Calculations on TiGaP in P-62m with LDA (remark: doubtful: it includes the strain energy of another functional's geometry) yield a ΔE_f of -0.54 eV atom⁻¹.
With PET-OMAD-S (machine-learned potential), we obtain for B6N5Sb in P-62m (remark: doubtful: it includes the strain energy of another functional's geometry) a ΔE_f of -0.39 eV atom⁻¹.